First-principles data

With r²SCAN, we obtain for defect-free O site near the all-amorphous interface of Al2O3 on InGaZnO4 (1.6 Å into the amorphous InGaZnO4 from interface 2, total charge +1, reaction: O-H → H on another O, sought towards the channel's middle) (remark: one path at one site in one model; an end point may not be fully relaxed; may include a change elsewhere in the stack; the reactants have a lower arrangement; the products have a lower arrangement; not checked against measurements) an energy difference between final and initial states, E_f − E_i of -0.42 eV.
With r2SCAN ΔSCF, we obtain for an O atom (bonded to 2 Mo at 2.15 to 2.27 Å and 2 Hf at 2.17 to 2.21 Å; 1.6 Å into the monoclinic HfO2(010) from the electrode's outer plane) in a stack of monoclinic HfO2(010) between Mo(110) electrodes (remark: atoms' shifts narrowly missed their lab check; one small model of the interface; the shift's zero is unsure by a few tenths of an eV) an O 1s core-level shift with respect to the mean binding energy 3–5.5 Å from the metal in m-HfO2(010) of -0.29 eV.